Ca8Pd2Cu [Cm] by r2SCAN -> electrons per atom (filled shells, Pd 4d) 9.7, band centre from the Fermi level (filled shells, Pd 4d) -3.04 eV, electrons per atom (filled shells, Cu 3d) 9.9, band centre from the Fermi level (filled shells, Cu 3d) -2.87 eV
ZnMn2Se4 [Fd-3m] by r2SCAN -> electrons per atom (filled shells, Zn 3d) 10, band centre from the Fermi level (filled shells, Zn 3d) -7.21 eV, electrons per atom (filled shells, Mn 3d) 5.3, band centre from the Fermi level (filled shells, Mn 3d) -3.52 eV, electrons per atom (filled shells, Se 4p) 4.9, band centre from the Fermi level (filled shells, Se 4p) -3.15 eV
tetragonal MgGaSn2 [P4/mmm] by r2SCAN -> electrons per atom (filled shells, Ga 4s) 1.5, band centre from the Fermi level (filled shells, Ga 4s) -5.22 eV, electrons per atom (filled shells, Ga 4p) 2.0, band centre from the Fermi level (filled shells, Ga 4p) -3.95 eV, electrons per atom (filled shells, Sn 5s) 1.6, band centre from the Fermi level (filled shells, Sn 5s) -6.80 eV
hexagonal Ba2Cu2SbAs [P-6m2] by r2SCAN+rVV10 -> electrons per atom (filled shells, Ba 5p) 6.0, band centre from the Fermi level (filled shells, Ba 5p) -13.95 eV, electrons per atom (filled shells, Cu 3d) 9.8, band centre from the Fermi level (filled shells, Cu 3d) -3.11 eV, electrons per atom (filled shells, Sb 5s) 1.7, band centre from the Fermi level (filled shells, Sb 5s) -9.51 eV
tetragonal LaNi4Sb2 [P42/mnm] by r2SCAN -> electrons per atom (filled shells, La 5d) 2.5, band centre from the Fermi level (filled shells, La 5d) -2.92 eV, electrons per atom (filled shells, La 4f) 0.2, band centre from the Fermi level (filled shells, La 4f) -1.90 eV, electrons per atom (filled shells, Ni 3d) 8.9, band centre from the Fermi level (filled shells, Ni 3d) -1.64 eV
hexagonal Sc3PtGa3Ge2 [P-62m] by r2SCAN -> electrons per atom (filled shells, Sc 3d) 1.9, band centre from the Fermi level (filled shells, Sc 3d) -2.53 eV, electrons per atom (filled shells, Pt 5d) 8.9, band centre from the Fermi level (filled shells, Pt 5d) -4.69 eV, electrons per atom (filled shells, Ga 4s) 1.1, band centre from the Fermi level (filled shells, Ga 4s) -7.80 eV
orthorhombic CsGdMnO3 [Cmcm] by r2SCAN+U -> electrons per atom (filled shells, Cs 5p) 5.9, band centre from the valence band top (filled shells, Cs 5p) -8.94 eV, electrons per atom (filled shells, Gd 5d) 1.3, band centre from the valence band top (filled shells, Gd 5d) -3.53 eV, electrons per atom (filled shells, Gd 4f) 7.1, band centre from the valence band top (filled shells, Gd 4f) -3.39 eV
monoclinic BaNp2F8 [C2/m] by r2SCAN+U -> electrons per atom (filled shells, Ba 5p) 5.9, band centre from the valence band top (filled shells, Ba 5p) -13.02 eV, electrons per atom (filled shells, Np 6d) 0.9, band centre from the valence band top (filled shells, Np 6d) -6.51 eV, electrons per atom (filled shells, Np 5f) 4.2, band centre from the valence band top (filled shells, Np 5f) -0.13 eV
orthorhombic NbAlB [Cmcm] by r2SCAN -> electrons per atom (filled shells, Nb 4d) 4.3, band centre from the Fermi level (filled shells, Nb 4d) -2.79 eV, electrons per atom (filled shells, Al 3p) 2.1, band centre from the Fermi level (filled shells, Al 3p) -3.64 eV, electrons per atom (filled shells, B 2p) 2.5, band centre from the Fermi level (filled shells, B 2p) -4.65 eV
orthorhombic Sr3Pt3Al [Cmcm] by r2SCAN -> electrons per atom (filled shells, Pt 5d) 9.3, band centre from the Fermi level (filled shells, Pt 5d) -3.19 eV, electrons per atom (filled shells, Al 3p) 2.4, band centre from the Fermi level (filled shells, Al 3p) -3.04 eV
Na4Ag [I41/a] by r2SCAN -> electrons per atom (filled shells, Ag 4d) 10, band centre from the Fermi level (filled shells, Ag 4d) -4.74 eV
Cs2Rb3InCl6 [C2/m] by r2SCAN+rVV10 -> electrons per atom (filled shells, In 5p) 0.7, electrons per atom (filled shells, Cl 3p) 5.7, band centre from the valence band top (filled shells, Cl 3p) -1.70 eV
CaPt2GaGe [P4/nmm] by r2SCAN -> electrons per atom (filled shells, Pt 5d) 9.1, band centre from the Fermi level (filled shells, Pt 5d) -3.88 eV, electrons per atom (filled shells, Ga 4s) 1.2, band centre from the Fermi level (filled shells, Ga 4s) -6.81 eV, electrons per atom (filled shells, Ga 4p) 2.3, band centre from the Fermi level (filled shells, Ga 4p) -3.65 eV
rhombohedral K4CePu3S8 [R-3m] by r2SCAN+rVV10 -> electrons per atom (filled shells, Pu 5f) 5.3, band centre from the valence band top (filled shells, Pu 5f) -1.08 eV, electrons per atom (filled shells, S 3p) 4.8, band centre from the valence band top (filled shells, S 3p) -3.21 eV
cubic TiRuTe [F-43m] by r2SCAN -> electrons per atom (filled shells, Te 5p) 4.2, band centre from the valence band top (filled shells, Te 5p) -4.62 eV
rhombohedral FeCu4 [R-3m] by r2SCAN -> electrons per atom (filled shells, Fe 3d) 6.7, band centre from the Fermi level (filled shells, Fe 3d) -2.82 eV, electrons per atom (filled shells, Cu 3d) 9.8, band centre from the Fermi level (filled shells, Cu 3d) -3.05 eV
hexagonal C9H21O4P [P63] by r2SCAN+rVV10 -> electrons per atom (filled shells, O 2p) 4.9, band centre from the valence band top (filled shells, O 2p) -2.91 eV
orthorhombic LaOsRhB2 [F222] by r2SCAN -> electrons per atom (filled shells, La 5d) 1.9, band centre from the Fermi level (filled shells, La 5d) -3.17 eV, electrons per atom (filled shells, La 4f) 0.2, band centre from the Fermi level (filled shells, La 4f) -2.20 eV, electrons per atom (filled shells, Os 5d) 6.9, band centre from the Fermi level (filled shells, Os 5d) -3.29 eV
Ba2CuO2Se [P4/mmm] by r2SCAN -> electrons per atom (filled shells, Se 4p) 5.4, band centre from the Fermi level (filled shells, Se 4p) -1.02 eV
cubic BaNbO3 by r2SCAN -> electrons per atom (filled shells, Ba 5p) 5.9, band centre from the Fermi level (filled shells, Ba 5p) -14.02 eV, electrons per atom (filled shells, Nb 4d) 2.9, band centre from the Fermi level (filled shells, Nb 4d) -5.11 eV, electrons per atom (filled shells, O 2p) 5.0, band centre from the Fermi level (filled shells, O 2p) -5.72 eV
rhombohedral CdIn2TiO6 [R3] by r2SCAN -> electrons per atom (filled shells, Ti 3d) 1.9, band centre from the valence band top (filled shells, Ti 3d) -2.98 eV, electrons per atom (filled shells, O 2p) 5.0, band centre from the valence band top (filled shells, O 2p) -2.16 eV
monoclinic BaPdAuSb2 [P21/m] by r2SCAN+rVV10 -> electrons per atom (filled shells, Sb 5s) 1.7, band centre from the Fermi level (filled shells, Sb 5s) -9.46 eV, electrons per atom (filled shells, Sb 5p) 3.8, band centre from the Fermi level (filled shells, Sb 5p) -3.10 eV
rhombohedral CaHf3TiSe8 [R-3m] by r2SCAN+rVV10 -> electrons per atom (filled shells, Hf 5d) 2.7, electrons per atom (filled shells, Ti 3d) 2.8, band centre from the Fermi level (filled shells, Ti 3d) -2.34 eV, electrons per atom (filled shells, Se 4p) 4.7, band centre from the Fermi level (filled shells, Se 4p) -3.72 eV
monoclinic La5Mg8Ge8 [C2/m] by r2SCAN -> electrons per atom (filled shells, Ge 4p) 3.7, band centre from the Fermi level (filled shells, Ge 4p) -2.44 eV
hexagonal EuPd2Al3 [P6/mmm] by r2SCAN -> electrons per atom (filled shells, Al 3p) 2.1, band centre from the Fermi level (filled shells, Al 3p) -3.19 eV
V2Ir5Pd [Amm2] by r2SCAN -> electrons per atom (filled shells, V 3d) 3.8, band centre from the Fermi level (filled shells, V 3d) -2.56 eV, electrons per atom (filled shells, Ir 5d) 7.9, band centre from the Fermi level (filled shells, Ir 5d) -3.80 eV, electrons per atom (filled shells, Pd 4d) 9.1, band centre from the Fermi level (filled shells, Pd 4d) -4.31 eV
In3GaO6 [Cmc21] by r2SCAN -> electrons per atom (filled shells, Ga 4p) 0.7, band centre from the valence band top (filled shells, Ga 4p) -3.55 eV, electrons per atom (filled shells, O 2p) 4.9, band centre from the valence band top (filled shells, O 2p) -2.42 eV
orthorhombic Ni3Rh3Pt2 [Pmmm] by r2SCAN -> electrons per atom (filled shells, Ni 3d) 8.7, band centre from the Fermi level (filled shells, Ni 3d) -2.17 eV, electrons per atom (filled shells, Rh 4d) 8.3, band centre from the Fermi level (filled shells, Rh 4d) -2.91 eV, electrons per atom (filled shells, Pt 5d) 8.9, band centre from the Fermi level (filled shells, Pt 5d) -3.87 eV
monoclinic YPdGe3 [P2/m] by r2SCAN -> electrons per atom (filled shells, Y 4d) 2.1, band centre from the Fermi level (filled shells, Y 4d) -2.62 eV, electrons per atom (filled shells, Pd 4d) 9.2, band centre from the Fermi level (filled shells, Pd 4d) -4.19 eV, electrons per atom (filled shells, Ge 4s) 1.4, band centre from the Fermi level (filled shells, Ge 4s) -9.01 eV
Zn2Ga6Sn [P4/mmm] by r2SCAN -> electrons per atom (filled shells, Zn 3d) 9.9, band centre from the Fermi level (filled shells, Zn 3d) -7.79 eV, electrons per atom (filled shells, Ga 4s) 1.2, band centre from the Fermi level (filled shells, Ga 4s) -5.49 eV, electrons per atom (filled shells, Ga 4p) 2.0, band centre from the Fermi level (filled shells, Ga 4p) -4.33 eV
ScNiRuAl [Pmmm] by r2SCAN -> electrons per atom (filled shells, Al 3p) 2.3, band centre from the Fermi level (filled shells, Al 3p) -3.33 eV
monoclinic Rb8Ni3O8 [C2/m] by r2SCAN+U -> electrons per atom (filled shells, Rb 4p) 6.0, band centre from the valence band top (filled shells, Rb 4p) -10.51 eV, electrons per atom (filled shells, Ni 3d) 8.1, band centre from the valence band top (filled shells, Ni 3d) -3.82 eV, electrons per atom (filled shells, O 2p) 5.2, band centre from the valence band top (filled shells, O 2p) -2.03 eV